DFT results

Task: estimate the r2SCAN result for CsTlRhF6 (space group P312).
Answer: mean Cs Bader volume 38.5 Å^3, mean Tl Bader volume 29.1 Å^3, mean Rh Bader volume 10.9 Å^3 and mean F Bader volume 16.5 Å^3

Q: What does r2SCAN give for CrIrAl2 (space group Fm-3m)?
A: The mean Cr Bader volume is 12.6 Å^3, the mean Ir Bader volume is 31.1 Å^3 and the mean Al Bader volume is 5.6 Å^3.

Task: estimate the r2SCAN result for LaNb2Al4 (space group I4/mmm).
Answer: mean La Bader volume 21.7 Å^3, mean Nb Bader volume 19.8 Å^3 and mean Al Bader volume 18.6 Å^3

Task: estimate the r2SCAN result for Rb3Co2H9 (space group P63/mmc).
Answer: mean Rb Bader volume 28.5 Å^3, mean Co Bader volume 11.8 Å^3 and mean H Bader volume 10.2 Å^3